DFT results

A neutral Si_{W} center (3-fold site) in trigonal WTi₂C₂Si (P3m1) (48-atom supercell, referenced to the pure elements) was studied in PET-OMAD-S (machine-learned potential), where its ΔEf equals 1.68 eV.
Within PBEsol, hexagonal YPt₂Ni₃ (P6/mmm) (remark: doubtful) is found to have a spin polarization near EF of -9.71 % and a maximum spin magnetic moment on a single atom of 0.181 Bohr magnetons.
The (112̄0) surface plane of trigonal PdNiSn₂ (P3̄m1) (8.0 Å slab) was studied in r2SCAN, where its ⟨dNN⟩ equals 2.564 Å, its film thickness (nucleus to nucleus) equals 5.942 Å and its shortest interatomic distance d_min equals 2.520 Å.
YRhP (I41md) was studied in PBEsol, where its cell volume per atom equals 18.0 A^3/atom.
Within r2SCAN, the (112̄0) surface plane of trigonal Sc₃HfC₂S₂ (P3m1) (5.1 Å slab) is found to have a surface energy γ of 2.12 J/m².
Within HSE06, Sb substituting for Se in a sheet of BiSeBr (1 in 12) (remark: doubtful: differences from other cells or methods may come from unequal k-meshes, smearings or other settings) is found to have a computed width of the largest electronic gap close to EF of 1.585 eV and a computed energy gap between occupied and unoccupied states of 0.347 eV.
Bi substituting for Sn in D019 Ti3Sn (P63/mmc) (1 in 6) was studied in PBEsol, where its average DOS within approximately ±0.4 eV of the Fermi level equals 1.230 states/eV per atom.
The (1 0 0) surface plane of tetragonal BaIr₂GaSn (P4/nmm) (6.6 Å slab) was studied in WC, where its vacuum work function equals 3.61 eV.
A neutral V_{P} center in triclinic Cs₂Al₂P₂O₉ (P1̄) (simulation box of 45 atoms) was studied in r2SCAN, where its mean radial shift ⟨Δr⟩ of the defect's first neighbours (negative if inward) equals -0.342 Å and its largest displacement of a host atom equals 1.576 Å.
The (0 0 1) surface plane of orthorhombic CsHg₂GaTe₄ (I222) (9.4 Å slab) was studied in PBEsol, where its EA equals 3.78 eV.
cubic Sc₂RuNi (Fm3̄m) was studied in PBEsol, where its elastic stiffness c44 equals 62.00 GPa, its VRH Poisson's ratio equals 0.312, its longitudinal wave velocity of the polycrystalline aggregate equals 5.743 km/s, its vt (polycrystal) equals 3.002 km/s and its Debye characteristic temperature from elastic data equals 400.9 K.
Within r2SCAN0, N substituting for O (site 1 of 3) in TmAl3B4O12 (R32) (1 in 24) (remark: doubtful) is found to have a computed width of the largest electronic gap close to EF of 5.186 eV.